Relaxed structures from a DFT study of the gas-phase protolysis Nb(N(CH3)2)5 + CH3CH(CH3)OH → Nb(CH3CH(CH3)O)(N(CH3)2)4 + HN(CH3)2

They can include metastable forms and fragments. Learned potentials proposed many of the starting structures.

A free molecule (11 C, 31 H, 4 N, 1 Nb and 1 O atoms, singlet), relaxed in ωB97X-D3(BJ):
48
pbc="F F F"
Nb 0.005 0.237 -0.23
C 0.328 -2.298 2.314
H 0.619 -3.037 3.078
H -0.771 -2.229 2.297
H 0.665 -2.658 1.33
C 0.935 -0.928 2.615
H 2.038 -1.04 2.657
C 0.461 -0.373 3.957
H 0.741 -1.043 4.786
H -0.635 -0.261 3.953
H 0.907 0.617 4.141
O 0.629 -0.016 1.595
C 2.765 -0.969 -0.315
H 2.859 -0.169 0.432
H 3.014 -1.929 0.179
H 3.526 -0.793 -1.101
N 1.429 -0.994 -0.881
C 1.295 -2.004 -1.91
H 0.286 -1.981 -2.344
H 2.023 -1.851 -2.73
H 1.472 -3.016 -1.497
C -2.402 -1.629 -0.331
H -2.468 -2.419 0.444
H -1.798 -2.022 -1.163
H -3.426 -1.452 -0.713
N -1.808 -0.423 0.197
C -2.559 0.183 1.276
H -3.579 0.465 0.952
H -2.052 1.093 1.634
H -2.654 -0.506 2.139
C 0.354 0.714 -3.217
H 0.217 1.729 -3.64
H 1.382 0.645 -2.837
H 0.243 -0.004 -4.053
N -0.609 0.46 -2.158
C -1.954 0.562 -2.688
H -2.156 -0.22 -3.448
H -2.696 0.473 -1.885
H -2.112 1.538 -3.19
C -0.113 3.243 -0.892
H -0.631 4.014 -0.289
H -0.829 2.842 -1.619
H 0.697 3.755 -1.448
N 0.412 2.19 -0.038
C 1.308 2.755 0.959
H 0.779 3.492 1.595
H 2.152 3.287 0.476
H 1.709 1.971 1.61

The products' complex (13 C, 38 H, 5 N, 1 Nb and 1 O atoms, singlet), relaxed in ωB97X-D3(BJ):
58
pbc="F F F"
Nb -0.178 0.059 -0.235
C 3.244 0.341 -0.285
H 4.163 0.918 -0.076
H 3.331 -0.106 -1.286
H 3.157 -0.469 0.447
N 2.046 1.184 -0.216
C 2.225 2.436 -0.956
H 1.337 3.064 -0.829
H 3.116 2.99 -0.609
H 2.351 2.221 -2.025
C 0.802 0.353 -3.184
H 0.577 -0.389 -3.976
H 1.736 0.041 -2.7
H 0.974 1.322 -3.694
N -0.271 0.432 -2.22
C -1.547 0.623 -2.884
H -1.535 1.507 -3.551
H -1.806 -0.255 -3.511
H -2.358 0.766 -2.158
C 0.308 -2.496 -1.914
H -0.091 -3.499 -1.658
H 1.177 -2.665 -2.582
H -0.469 -1.968 -2.48
N 0.679 -1.764 -0.715
C 1.618 -2.573 0.034
H 1.169 -3.539 0.347
H 1.959 -2.055 0.935
H 2.51 -2.825 -0.575
C -1.067 2.426 1.551
H -0.687 1.701 2.278
H -2.151 2.572 1.741
H -0.578 3.402 1.747
N -0.81 1.974 0.195
C -1.176 3.024 -0.735
H -0.837 2.785 -1.75
H -2.274 3.187 -0.765
H -0.729 3.996 -0.443
C -3.213 0.035 0.263
H -3.978 -0.306 -0.461
H -3.639 -0.11 1.276
H -3.042 1.106 0.111
N -1.98 -0.718 0.097
C -2.252 -2.138 0.274
H -1.331 -2.723 0.193
H -2.701 -2.329 1.269
H -2.973 -2.501 -0.484
C 1.52 -1.18 3.542
H 1.738 -0.194 3.984
H 2.413 -1.509 2.987
H 1.339 -1.896 4.36
C 0.308 -1.075 2.619
H 0.11 -2.072 2.18
C -0.942 -0.663 3.397
H -1.786 -0.505 2.711
H -0.767 0.268 3.959
H -1.219 -1.449 4.118
O 0.596 -0.165 1.575
H 1.884 1.404 0.763

The reactants' complex (13 C, 38 H, 5 N, 1 Nb and 1 O atoms, singlet), relaxed in ωB97X-D3(BJ):
58
pbc="F F F"
Nb -0.653 -0.026 0.261
C -2.06 -2.077 -1.485
H -2.853 -1.374 -1.197
H -2.369 -3.091 -1.158
H -2.018 -2.093 -2.593
N -0.789 -1.701 -0.898
C 0.265 -2.566 -1.365
H 1.2 -2.369 -0.827
H 0.006 -3.634 -1.212
H 0.461 -2.44 -2.452
C 1.667 -0.587 2.309
H 1.515 -0.698 3.402
H 2.59 -1.152 2.063
H 1.843 0.472 2.092
N 0.524 -1.077 1.565
C 0.357 -2.499 1.813
H 1.255 -3.08 1.521
H 0.193 -2.692 2.892
H -0.504 -2.894 1.259
C -3.638 0.413 0.651
H -3.479 0.871 -0.332
H -4.028 1.186 1.34
H -4.424 -0.361 0.545
N -2.407 -0.167 1.157
C -2.64 -0.869 2.407
H -3.325 -1.727 2.261
H -1.7 -1.243 2.827
H -3.108 -0.198 3.154
C -0.984 0.723 -2.786
H -1.944 0.741 -3.341
H -0.559 -0.285 -2.87
H -0.311 1.431 -3.319
N -1.161 1.093 -1.396
C -1.672 2.45 -1.314
H -1.801 2.755 -0.267
H -1.002 3.183 -1.807
H -2.656 2.532 -1.82
C 0.803 2.78 0.618
H 1.785 2.849 1.13
H 0.308 3.764 0.753
H 0.993 2.652 -0.455
N -0.009 1.708 1.137
C -0.34 1.955 2.528
H 0.565 2.126 3.146
H -0.979 2.856 2.635
H -0.88 1.106 2.966
C 3.759 0.91 -0.41
H 4.805 0.57 -0.337
H 3.733 1.79 -1.074
H 3.423 1.219 0.588
C 2.876 -0.204 -0.957
H 2.882 -1.051 -0.256
C 3.319 -0.675 -2.337
H 2.662 -1.475 -2.707
H 4.352 -1.055 -2.305
H 3.292 0.161 -3.057
O 1.5 0.205 -0.995
H 1.357 0.853 -1.694
